Simulation summary

Q: What does DD-r²SCAN give for the Li–H complex (Li<sub>Zn</sub>–H<sub>i</sub>) in IGZO (InGaZnO<sub>4</sub>) (P2/m, No. 10) (with its cations ordered, in its lowest form at each charge) (remark: not checked against measurements)?
A: The Ω<sub>rel</sub> for q = +1 with E<sub>F</sub> at the valence-band maximum is 3.3 Å³ and the V<sub>rel</sub> (q = +1, E<sub>F</sub> = CBM) is 7.0 Å³.

Task: estimate the r²SCAN+rVV10 result for Hf<sub>0.5</sub>Zr<sub>0.5</sub>O<sub>2</sub>:Sc (Pca2₁, 6.25% cation-site substitution, 1.56% of O sites vacant for charge balance) ((001) film at +3% biaxial strain, one quasi-random Hf15Zr15Sc2O63 cell, uniform polarization reversal with the polar and spacer layers swapping roles) (remark: not checked against measurements; the path passes a structure below both polar states; probably an upper bound).
Answer: energy barrier for polarization reversal 7.4 meV per formula unit

Task: estimate the ωB97M(2)//PBE0-D3(BJ) result for the gas-phase reaction IrF3 + H2 → IrHF2 + HF (remark: not checked against measurements).
Answer: heat of reaction at 298 K (ΔH, negative if exothermic) -105.5 kJ/mol

Q: What does ωB97M-V/SMD//B3LYP-D4 with no outer waters give for the aqueous conversion of [Co(C6H5O)(H2O)5]⁺ (octahedral, quartet, ligand bound by 1 phenolic O) to [Co(C6H5O)(H2O)4]⁺ (trigonal bipyramidal, quartet, ligand bound by 1 phenolic O) (balanced by liquid water; ligand, in any protonation state: phenolate) (remark: not checked against measurements)?
A: The standard free energy change ΔG° at 25 °C is 13.3 kJ/mol.

Task: estimate the r²SCAN+rVV10 result for the reaction AlMe2(OiPr) → AlMe(OiPr)* + Me* (dissociative adsorption) on clean molybdenum (110) surface (1.12 nm² cell).
Answer: zero-point energy correction to the reaction energy from the separated reactants to the product -0.06 eV

Task: estimate the r²SCAN + a Boltzmann size-effect model result for Re3N (P-6m2) (averaged over orientations, single crystal with fully diffuse surfaces) (remark: not checked against measurements; its bulk resistivity comes from a calculation that missed its lab check).
Answer: ρ(295 K) of a square wire, w = h = 5 nm 33.0 μΩ cm, ρ(295 K) of a square wire, w = h = 10 nm 23.6 μΩ cm, ρ(295 K) of a square wire, w = h = 20 nm 18.9 μΩ cm and ρ(295 K) of a square wire, w = h = 50 nm 16.3 μΩ cm

Task: estimate the r²SCAN+rVV10 result for atomic Cl adsorbed on Ge(110), with one H on each top Ge atom (coverage 0.74 per nm²) (remark: a bond of the surface opens).
Answer: Bader charge on the adsorbate (net, positive for electron loss) -0.58 e, change in vacuum level on adsorption 0.49 eV and absolute Hirshfeld spin moment of the adsorbate 0.03 Bohr magnetons

Q: What does ωB97M-V without VV10//ωB97X-D3(BJ) give for gaseous InH2(NMe3) (name: dihydrido(trimethylamine)indium)?
A: The molecular dipole moment is 4.39 D.

Q: What does LDA give for wurtzite AlN with Yb on 16.7% of the cation sites (stress-free, one quasi-random Al40Yb8N48 cell, uniform polarization reversal through the layered hexagonal structure) (remark: not checked against measurements)?
A: The energy barrier for polarization reversal is 170.1 meV per formula unit, the E<sub>reversed</sub> − E<sub>initial</sub> (dopants fixed in place) is 3.2 meV per formula unit and the P<sub>s</sub> = ΔP/2 along the c axis is 121.8 μC cm⁻².

Q: What does RPBE give for the asymmetric 14.6° tilt grain boundary about [0001], (5 -9 4 0)/(1 -3 2 0) in hcp Ru (remark: not checked against measurements)?
A: The γ<sub>GB</sub> is 1.59 J/m^2.

Q: What does r²SCAN+rVV10 give for HfO<sub>2</sub>, tetragonal, S.G. P42/nmc (stress-free)?
A: The crystal density is 10.606 g cm⁻³ and the ω<sub>eff</sub> of the polar phonons is 146 cm^-1.

Q: What does ωB97M-V//ωB97X-D3(BJ) give for the gas-phase reaction PH(OH)⁻ → PH⁻ + OH (remark: not checked against measurements)?
A: The D(0 K) is 3.58 eV.

Q: What does ωB97M-V//ωB97X-D3(BJ) give for the gas-phase dissociative electron attachment e⁻ + ZrF2(NH2) → ZrF(NH2) + F⁻ (remark: not checked against measurements; a ground state's spin is unsure)?
A: The minimum energy thermochemically required for the reaction at 0 K is 3.71 eV.

Q: What does r²SCAN+rVV10 give for single Ti atom on freestanding 1H-phase WSe<sub>2</sub> monolayer with both Se atoms removed from each of two neighbouring columns (at the transition state for passing through)?
A: The normal distance to the central plane of the 2D layer is 0.86 Å, the Bader charge on the Ti atom is 1.20 e, the Hirshfeld moment on Ti is 0.00 Bohr magnetons, the N↑ − N↓ is 0 Bohr magnetons, the nearest-neighbour Ti–W distance is 2.57 Å and the nearest-neighbour Ti–Se distance is 2.58 Å.

Task: estimate the r2SCAN result for Bi<sub>2</sub>O<sub>4</sub>Pd (I4cm, No. 108) (r2SCAN structure) (remark: it has a gap, or nearly one, in some functional, so may be no metal).
Answer: average Fermi velocity 3.33 ×10⁵ m/s

Task: estimate the PBEsol result for the band of the torsion of OH bonded to Si (2 modes per cell) at the reacting site before the step Hf-O-H* + ZrCl4 → Hf-O-ZrCl3* + HCl (earlier: HfCl4 binds at O-H and loses Cl as HCl, then H2O replaces the grafted group's Cl with OH, releasing HCl (three times)) on α-cristobalite SiO<sub>2</sub>(101) slab bearing 4.9 single silanols (≡Si-OH) per square nanometer of surface (1.6 nm² cell) (remark: such values missed their lab check in r2SCAN+rVV10).
Answer: ω<sub>harm</sub> (intensity-weighted mean) 850 cm^-1

Q: What does ωB97M-V/SMD//B3LYP-D4 give for native-oxide Si-H bond rupture by HF in aqueous media (Si(OSiH<sub>3</sub>)(SiH<sub>3</sub>)<sub>2</sub>-H cluster model of the oxide on silicon) (3 further explicit waters, etchant at 1 mol/L, associative path) (remark: this method missed its lab check)?
A: The electronic energy of the reactant complex relative to the isolated reactants is -20.3 kJ/mol, the electronic energy change from the isolated reactants to the first TS (silicon–fluorine bond formation and 2 hydrogen transfers) is -4.3 kJ/mol, the relative electronic energy of the adduct intermediate (separated reactants set to zero) is -11.6 kJ/mol, the electronic energy of the second transition state (Si–H bond breaking with hydrogen transfer) with respect to the isolated reactants is 20.6 kJ/mol and the E<sub>elec</sub>(PC) rel. to isolated reactants is -94.6 kJ/mol.

Q: What does r²SCAN+rVV10 give for the etch step *Ir + *OH + HCl(g) → *Ir-Cl + H2O(g) (HCl turning OH into H2O; once the site has reacted with 1 HCl) on clean IrO<sub>2</sub>(110) slab (1.20 nm² cell) (remark: not checked against measurements)?
A: The ΔE<sub>rxn</sub> (separated reactants → separated products) is 0.87 eV, the E<sub>rxn</sub> at the best site found, isolated reactants to isolated products is -0.23 eV and the reaction energy before product desorption, relative to the separated reactants is -1.85 eV.

Q: What does RPBE ΔSCF on r²SCAN+rVV10 geometries give for a C atom (bonded to 3 C and Y; one of 3 alike) of gaseous tris(methylcyclopentadienyl)yttrium (Y(MeCp)3) (isolated molecule) (remark: its lab check passed, but lacked some of these elements)?
A: The C 1s core ionization energy (vacuum-level reference, calibrated using one measured peak) is 289.62 eV and the E<sub>B</sub>(C 1s) − E<sub>B</sub>(C 1s of C bonded to 4 H in gas-phase CH<sub>4</sub>) is -1.22 eV.

Q: What does LC-ωPBE-D3(BJ)/SMD//B3LYP-D4 with no outer waters give for the aqueous equilibrium [In(H2O)6]³⁺ + C6H4N3⁻ ⇌ [In(C6H4N3)(H2O)6]²⁺ (ligand, in any protonation state: benzotriazole) (remark: the same calculation in ωB97M-V/SMD missed its lab check; the method's mean absolute error on like measurements is 8.8 log units)?
A: The log10 K<sub>assoc</sub> at T = 25 °C is 9.3.

Q: What does rev-vdW-DF2 give for an ordered monolayer of the carboxylic acid C19H38O2 (R-COOH → RCOO* + ½ H2, R = octadecyl) on pristine (100) facet of Cu (5.26 molecules per nm², 2 per cell) (remark: this kind of calculation missed its lab check; such tilts were far too large)?
A: The average tail tilt angle from the surface normal is 29 degrees.

Q: What does PBEsol give for the jump of one host Al atom into a neighboring Al vacancy in ZrAl (Cmcm) (4.27 Å jump with fractional vector 0, 0, 1) (remark: not checked against measurements; not relaxed in its magnetic state; another atom leaves its site on the way)?
A: The migration energy E<sub>m</sub> is 4.69 eV.

Task: estimate the rev-vdW-DF2 result for substitutional Ti at the Ir site 0.8 Å below the Si-terminated IrSi(011) surface (axes b < a < c).
Answer: Ti height above the topmost atoms of the clean surface -0.77 Å, off-centre displacement of the titanium atom 0.23 Å, distance between Ti and the closest Si atom 2.52 Å, distance between Ti and the closest Ir atom 2.68 Å, Ti Bader charge 1.32 e and largest atomic displacement in the host lattice 0.32 Å

Q: What does r²SCAN ΔSCF on r²SCAN+rVV10 geometries give for a Zn atom (in C2H5O3Zn; bonded to C, and to 2 O of the surface) of the adsorbed product of the step O-ZnEt* + O3 → O-Zn(CH2CH2-OOOH)* (earlier: ZnEt2 binds at O-H and loses Et as C2H6) on hydroxyl-covered wurtzite-type ZnO(0001) bearing 5.6 bridge-bonded OH groups per square nanometer (coverage 0.92 per nm²) (remark: its lab check passed, but had no case like this; the slab has an unscreened polarization field; the product may have lower forms)?
A: The relaxation contribution to the Zn 2p3/2 chemical shift with respect to the substrate peak is -0.09 eV.